Computed values

Q: What does r²SCAN give for the lanthanum yttrium carbide La4YC10 (Fmmm, orthorhombic)?
A: The N_5d(E_F) of La in states/(eV·La atom) is 0.52, the N_4f(E_F) of La in states/(eV·La atom) is 0.12, the N_4d(E_F) of Y in states/(eV·Y atom) is 0.55 and the N_2p(E_F) of C in states/(eV·C atom) is 0.17.

Task: estimate the r²SCAN result for CoIr intermetallic (Pmmn, orthorhombic).
Answer: N_3d(E_F) of Co in states/(eV·Co atom) 1.12 and N_5d(E_F) of Ir in states/(eV·Ir atom) 0.87

Q: What does r²SCAN give for ordered W0.25Mo0.75Cr (Pmmm, orthorhombic)?
A: The N_5d(E_F) of W in states/(eV·W atom) is 0.28, the N_4d(E_F) of Mo in states/(eV·Mo atom) is 0.36 and the N_3d(E_F) of Cr in states/(eV·Cr atom) is 0.48.

Q: What does r²SCAN give for YNiPdIn intermetallic (F-43m, cubic)?
A: The N_4d(E_F) of Y in states/(eV·Y atom) is 0.55, the N_3d(E_F) of Ni in states/(eV·Ni atom) is 0.66, the N_4d(E_F) of Pd in states/(eV·Pd atom) is 0.23, the N_5s(E_F) of In in states/(eV·In atom) is 0.043 and the N_5p(E_F) of In in states/(eV·In atom) is 0.53.

Task: estimate the r²SCAN result for the ytterbium ruthenium iridium germanide YbRuIrGe2 (I-4m2, tetragonal).
Answer: N_5d(E_F) of Yb in states/(eV·Yb atom) 0.27, N_4f(E_F) of Yb in states/(eV·Yb atom) 2.39, N_4d(E_F) of Ru in states/(eV·Ru atom) 0.55, N_5d(E_F) of Ir in states/(eV·Ir atom) 0.27, N_4s(E_F) of Ge in states/(eV·Ge atom) 0.028 and N_4p(E_F) of Ge in states/(eV·Ge atom) 0.15

Q: What does r²SCAN give for the manganese nickel platinum antimonide Mn2NiPtSb2 (R3m, rhombohedral)?
A: The N_3d(E_F) of Mn in states/(eV·Mn atom) is 0.23, the N_3d(E_F) of Ni in states/(eV·Ni atom) is 0.25, the N_5d(E_F) of Pt in states/(eV·Pt atom) is 0.19, the N_5s(E_F) of Sb in states/(eV·Sb atom) is 0.034 and the N_5p(E_F) of Sb in states/(eV·Sb atom) is 0.32.

Task: estimate the r²SCAN result for Ti2FeNiPt2Al2 (P-4m2, tetragonal).
Answer: N_3d(E_F) of Ti in states/(eV·Ti atom) 0.68, N_3d(E_F) of Fe in states/(eV·Fe atom) 0.59, N_3d(E_F) of Ni in states/(eV·Ni atom) 0.74, N_5d(E_F) of Pt in states/(eV·Pt atom) 0.26 and N_3p(E_F) of Al in states/(eV·Al atom) 0.23

Q: What does r²SCAN give for AgCu2GeSe4 (I-42m, tetragonal)?
A: The N_4d(E_F) of Ag in states/(eV·Ag atom) is 0.37, the N_3d(E_F) of Cu in states/(eV·Cu atom) is 0.83, the N_4s(E_F) of Ge in states/(eV·Ge atom) is 0.012, the N_4p(E_F) of Ge in states/(eV·Ge atom) is 0.055 and the N_4p(E_F) of Se in states/(eV·Se atom) is 0.83.